Computed values

CF3C(O)CCOH* → CF3C(O)CCO* + H* on Rh(100); rev-vdW-DF2; oxygen-hydrogen distance in the activated complex (bond being broken): 1.43 Å; rigid-slab imaginary frequency at the first-order saddle point, given as a positive number: 1473 1/cm; transition-state net Bader charge of the adsorbate: -0.89 e; zero-point energy correction to the forward activation energy: -0.22 eV